Formula, Functional, Remark, Result
P63/mmc Zr(0001)/I41/a SrWO4(101), r2SCAN+rVV10, this method failed a lab check: work of separation, W_sep 1.31 J m-2
Ru(0001)/CaMoO4(001), r2SCAN+rVV10, -, metal–substrate distance 1.89 Å
"Cr3Si on Si(001), with segregated P", DFT-r2SCAN, -, interface energy E_int 1.69 J m-2
P-421c Pd4S(001)/Fm-3m ScS(100), r2SCAN+rVV10, -, W_sep 2.81 J m-2; smallest cross-interface atomic separation 2.37 Å; contact potential V_c 2.03 eV